DFT results

[PET-OMat-S (machine-learned potential)] (001)-oriented Ni₅GeAs₂ surface [No. 71], film thickness 16.8 Å: γ_surf = 1.1 J/m^2
[GGA-PBEsol] (101)-oriented Y₃Ag₂In surface [No. 123], film thickness 3.4 Å: γ_surf = 1.3 J/m^2
[PET-MAD-S 1.6 (machine-learned potential)] (101)-oriented MgIn₂Po₄ surface [No. 121], film thickness 17.1 Å: γ_surf = 0.3 J/m^2
[rev-vdW-DF2] (112̄0)-oriented RhAl₃S₆ surface [No. 148], film thickness 12.0 Å (remark: doubtful: it includes the strain energy of another functional's geometry): γ_surf = 0.9 J/m^2